gaseous W(CO)3(N2)⁺, doublet, cation of: tricarbonyl(dinitrogen)tungsten
functional: PBE0-D3(BJ)//ωB97X-D3(BJ)
quartet-state electronic energy with respect to the doublet state: 0.38 eV

TaAs (I4₁md)
functional: DFT (r2SCAN)
remark: not checked against measurements
ballistic conductance per cross-sectional area of the bulk crystal for [11̄0] transport at room temperature: 0.0438 ×10¹⁵ S/m²

gaseous TeOCl2, name: dichlorooxotellurium
functional: ωB97X-D3(BJ)
Te–O distance: 1.760 Å
Te–Cl distance (center to ligand): 2.322 Å
θ(Cl–Te–Cl): 95 degrees
smallest angle between Te–Cl and Te–O bonds at the same Te atom: 103 degrees
largest angle subtended at Te by Cl and O: 104 degrees

first intermediate in silicon nitride etching by aqueous H₃PO₄, modeled as Si-N cleavage in the Si(NH₂)₂(OH)-NH₂ cluster, 3 further explicit waters, etchant at 1 mol/L, associative path; at this point: adduct
functional: B3LYP-D4/C-PCM
r(Si–N_leaving): 1.729 Å

the reaction CNC(CH2)NC* → CNCNC* + CH2* on Ni(111)
functional: harmonic transition-state theory on optB88-vdW//rev-vdW-DF2
remark: the same calculation in rev-vdW-DF2 missed its lab check on barriers
log10(kf/s⁻¹) at 200 °C: -7.3
log10(kf/s⁻¹) at 300 °C: -3.9
log10(kf/s⁻¹) at 400 °C: -1.4
lg(k_rev/s⁻¹) at 300 °C, site-normalised, unit coverages: 9.5

amorphous Al₂O₃ with 7.2 OH groups/nm², surface O atom (bonded to H and Al, and to Si of the adsorbate; 0.5 Å below the adsorbate-free surface's top heavy atom) beside intact adsorbed SiI4, at a coverage of 0.90/nm²
functional: r2SCAN on r2SCAN+rVV10 geometries
remark: one small patch, and a learned potential made the glass; the surface is metastable, as it has a lower form; at best metastable, as a reacted form is lower
ground-state Bader charge of O: -1.55 e
Bader charge on O in the core-hole state, including the charge of the hole: -1.17 e

N_O in amorphous In-Ga-Zn-O (In:Ga:Zn = 4:1:1), O site with original O–In bond lengths of 2.12, 2.15, 2.17 and 2.20 Å, EF at the CBM, referenced to ½N₂ and ½O₂
functional: DFT (r2SCAN)
remark: a learned potential made the glass; not checked against measurements, and a related check on crystals missed; a single hole may be bound too weakly; one site in one model
formation energy of the defect in the 0 charge state: 4.94 eV

isolated neutral Ir–Ir atom pair, different orbitals for different spins, lowest state found
functional: scalar-relativistic r2SCAN
difference between the numbers of majority- and minority-spin electrons at 0.45 Å: 0.00
difference between the numbers of majority- and minority-spin electrons at 0.5 Å: 2
difference between the numbers of majority- and minority-spin electrons at 0.6 Å: 2
difference between the numbers of majority- and minority-spin electrons at 0.7 Å: 4
difference between the numbers of majority- and minority-spin electrons at 0.8 Å: 4
difference between the numbers of majority- and minority-spin electrons at 0.9 Å: 4

gaseous MgBr, name: magnesium monobromide
functional: binary-encounter-Bethe (BEB) theory on Hartree-Fock orbitals with an ωB97M-V threshold
remark: not checked against measurements
total electron-impact ionization cross section at 8 eV: 0.110 Å²
total electron-impact ionization cross section at 10 eV: 0.648 Å²
total electron-impact ionization cross section at 12 eV: 1.54 Å²
total electron-impact ionization cross section at 15 eV: 3.27 Å²
total electron-impact ionization cross section at 20 eV: 5.28 Å²
total electron-impact ionization cross section at 30 eV: 7.15 Å²

gaseous RhCl3, name: rhodium trichloride
functional: r2SCAN-D4//ωB97X-D3(BJ)
remark: not checked against measurements; a ground state's spin is unsure
vertical IE: 9.66 eV
adiabatic IE: 9.42 eV
vertical EA: 2.89 eV
adiabatic electron affinity (EA_a): 3.94 eV

β-Si₃N₄(0001) bearing 6.0 NH₂ groups and 6.0 NH groups per nm², reaction N-H* + HfCp(NMe2)3 → N-Hf(C5H5)(NMe2)2* + HNMe2 (first ligand exchange), in-plane supercell area 1.50 nm²
functional: r2SCAN+rVV10
net charge of the reacting H atom from Bader analysis of the transition state: 0.47 e
net charge of the reacting Hf atom from Bader analysis of the transition state: 2.39 e

wurtzite BeO, Si replacing Be, charge state 0, defect concentration 1×10²⁰ cm⁻³, orientational average
functional: PBEsol (partly with r2SCAN force constants) + T-matrix and Boltzmann transport
remark: the same calculation in r2SCAN missed its lab check; rough, as a distortion around the defect is nearly unstable
κL (300 K, defect mass perturbation only): 242 W/m-K
κL (300 K, defect IFC perturbation only): 128 W/m-K